First-principles data

* surface reaction HCHO* → HCO* + H* over Ir(111) at a Me-amd coverage of 2.5 per nm², 1.61 nm² cell, Me-amd: N,N'-dimethylacetamidinate: rev-vdW-DF2 (remark: this method missed its lab check on clean surfaces' barriers; the clean surface's value is doubtful; the clean surface's cell may differ in width) transition-state destabilization relative to the clean surface, both energies referenced to the gas (positive = less stable) -0.10 eV
* bare GaN(10-10), Cl atom (bonded to Ta, and to Ga of the surface; one of 4 alike) of intact adsorbed TaCl5, coverage 1.01 per nm²: r²SCAN ΔSCF on r²SCAN+rVV10 geometries (remark: not checked against measurements; partly dissociated, with a bond stretched by over 18%) Cl 2p3/2 core-level shift vs. the mean of the 5 Cl atoms bonded to Ta in gas-phase TaCl5 -1.90 eV, initial-state effect on the chlorine 2p3/2 binding-energy shift with respect to Cl bound to Ta in gas-phase TaCl5, an average over 5 such atoms -0.46 eV, final-state effect on the Cl 2p3/2 BE shift, referenced to Cl bonded to Ta in the gas-phase TaCl5 molecule (average of 5 such atoms) -1.44 eV
* H/Si(111) at 1 ML on top Si sites with 5.2 H atoms per nm² swapped for F, one impact of a neutral 25 eV Ar atom, normal incidence, impact parameters 1.28 Å to F (1.6 Å above the surface) and 1.25 Å to Si (0.1 Å below), slab at 0 K, depth measured from the topmost host atom, positive inward: r²SCAN molecular dynamics (remark: one trajectory, not a mean) projectile–nearest-atom separation at 32.6 fs 2.38 angstrom, projectile–nearest-atom separation at 39.9 fs 2.36 angstrom, projectile–nearest-atom separation at 87.9 fs 2.49 angstrom, projectile–nearest-atom separation at 227.4 fs 2.42 angstrom, projectile–nearest-atom separation at 336.9 fs 2.52 angstrom, projectile–nearest-atom separation at 498.9 fs 2.47 angstrom
* polar Pca2₁ phase of HfO2 with 6.25 cat.% Gd and compensating vacancies on 1.56% of O sites, (001) film, -3% biaxial strain, Hf30Gd2O63 SQS cell, homogeneous polarization switching via the tetragonal phase: r²SCAN+rVV10 (remark: 4f levels left out) transition-state cell volume normalized per cation site 32.15 Å^3, theoretical bandgap energy (at the transition state) 4.03 eV
* amorphous Ga2O3, O atom (bonded to 3 Ga at 1.83 to 1.99 Å), defect-free, quenched sample 7: r²SCAN with semicore states (remark: such values missed their lab check; a learned potential made the glass) NQCC C_Q for ¹⁷O 6.06 MHz
* gaseous CoBr2, name: cobalt dibromide: binary-encounter-Bethe (BEB) theory on G0W0 levels//ωB97X-D3(BJ) (remark: not checked against measurements) Maxwellian EII rate coefficient at kT_e = 2 eV 3.1e-16 m³/s, Maxwellian EII rate coefficient at kT_e = 3 eV 2.7e-15 m³/s, Maxwellian EII rate coefficient at kT_e = 5 eV 1.8e-14 m³/s, Maxwellian EII rate coefficient at kT_e = 10 eV 8.7e-14 m³/s
* 3C-SiC [F-43m], Cr on Si's site, 3C polytype, charge 0, spin 1, about Td symmetry: DD-PBE0 on HSE06 geometries combined contribution of all carbon atoms to the net spin magnetisation -0.22 electrons, combined contribution of all chromium atoms to the net spin magnetisation 2.10 electrons, combined contribution of all silicon atoms to the net spin magnetisation 0.12 electrons
* amorphous indium gallium zinc oxide with an atomic ratio of In:Ga:Zn = 2:1:3, O atom (bonded to 2 Ga and 1 Zn at 1.82 to 2.01 Å), defect-free, melt-quenched sample 3: LAK on r²SCAN geometries (remark: such values missed their lab check; a learned potential made the glass) NQCC C_Q for ¹⁷O 5.26 MHz
* baddeleyite-type HfO2, pair made of Ba replacing Hf and Ta replacing Hf, spin magnetic moments of 0 and 1 μB in charge states +1 and 0, respectively: r²SCAN (remark: one charge is never the lowest (negative U); such values missed their lab check) effective phonon energy at charge +1, +1/0 configuration coordinate 40 meV, Franck–Condon relaxation energy in charge state 0 after a vertical transition from charge state +1 3.67 eV, electron–phonon coupling strength (Huang–Rhys factor) in charge state 0, from the geometry of charge state +1 130, effective phonon energy at charge 0, +1/0 configuration coordinate 27 meV
* wurtzite OZn [P6_3mc, #186], pair made of Ag replacing Zn and Mg replacing Zn, charge 0, spin 1/2, about C1 symmetry, nucleus: Zn with 4 O at 1.96 to 1.99 Å, 3.06 Å from the atom with the most spin: r²SCAN on HSE06 geometries CQ(⁶⁷Zn) 6.43 MHz, Voronoi spin population of the atom 0.006 electrons
* Cr at the symmetric [1-210] tilt grain boundary with (10-11) boundary plane in hcp Ru, segregation site: most open Ru, boundary area per solute atom = 0.66 nm²: r²SCAN (remark: this method missed its lab check) solute segregation energy, referenced to a substitutional site in bulk Ru (negative values favour segregation) 0.01 eV
* adsorbed Al(CH3)2 on the Al-terminated (100) surface of RuAl at a preadsorbed Al coverage of 14.9 atoms nm⁻², lateral cell area: 1.07 nm²: rev-vdW-DF2 (remark: the layer is metastable) shortest Al_ads–Al_surf distance 2.66 angstrom, Al–C bond length in the adsorbate 1.98 angstrom, C–H bond length in the adsorbate 1.10 angstrom